Calculated properties

RPBE//rev-vdW-DF2 predicts that the reaction MoCp2Cl2* + O* → Mo(cyclo[CCHCHCHCH])CpCl2* + OH* on Mo(110) precovered with 9.1 O per nm² (1.75 nm² cell) (remark: the barrier may be far too high, as the path may not begin at the reactant's lowest pose; the clean surface's value is doubtful; the clean surface was searched harder than the layer; it binds differently on the clean surface; the clean surface's cell may differ in width) has a transition-state energy relative to that on the clean surface, both referenced to the gas phase of 2.39 eV.